| crystal | system | functional | result |
|---|---|---|---|
| post-reactive complex for AlHCl2 + SiH4 → AlH2Cl + SiH3Cl (ligand exchange, gas phase) | singlet state | ωB97X-D3(BJ) | Al-Cl distance (bond that the reaction breaks) 2.49 Å; Al-Cl Mayer bond order (bond that the reaction breaks) 0.37; Si-H distance (bond that the reaction breaks) 3.73 Å; Si-H Mayer bond order (bond that the reaction breaks) 0.00; Al-H distance (bond that the reaction forms) 1.58 Å; Al-H Mayer bond order (bond that the reaction forms) 0.96 |
| MoO(CH3)Cl3 + Al(CH3)3 → MoO(CH3)2Cl2 + Al(CH3)2Cl TS (ligand exchange, gas phase) | singlet-state reaction | ωB97X-D3(BJ) | Al-Cl distance (forming bond) 2.16 Å; Al-Cl Mayer bond order (forming bond) 0.87 |
| the reactant complex of the gas-phase ligand exchange HfHCl3 + AlH3 → HfH2Cl2 + AlH2Cl | singlet | ωB97X-D3(BJ) | Al-Cl distance (bond that the reaction forms) 4.10 Å; Al-Cl Mayer bond order (bond that the reaction forms) 0.00 |
| gas-phase MoHCl3···AlH3 adduct formed prior to ligand exchange to MoH2Cl2 and AlH2Cl | 2S+1 = 3 | ωB97X-D3(BJ) | Al-Cl distance (bond that the reaction forms) 3.77 Å; Al-Cl Mayer bond order (bond that the reaction forms) 0.00 |
| gas-phase MoO2(CH3)Cl···Al(CH3)3 adduct formed prior to ligand exchange to MoO2(CH3)2 and Al(CH3)2Cl | singlet state | ωB97X-D3(BJ) | Al-Cl distance (bond that the reaction forms) 4.34 Å; Al-Cl Mayer bond order (bond that the reaction forms) 0.00 |
| transition state of the gas-phase ligand exchange WCl6 + Al(N(CH3)2)3 → W(N(CH3)2)Cl5 + Al(N(CH3)2)2Cl | S = 0 pathway, step 2 of 2 | ωB97X-D3(BJ) | Al-Cl distance (bond that the reaction forms) 2.21 Å; Al-Cl Mayer bond order (bond that the reaction forms) 0.69 |